Task: estimate the r2SCAN+rVV10 result for ZrCoBi (110) covered by HoTl (110).
Answer: d_min (film–substrate) 2.57 angstrom and interface dipole barrier -0.01 eV